Computed values

Calculations on a (110)-oriented surface of copper bismuth selenide (Cu3BiSe4) [Pmn2_1, #31] (10.4 Å thick layer) with r²SCAN yield a surface energy of 0.3 J/m2.